* Ba3 In1 O1 (space group Pm-3m): r2SCAN+rVV10 first-neighbor distance r(Ba–O) 2.74 angstrom, first-neighbor distance r(Ba–In) 3.87 angstrom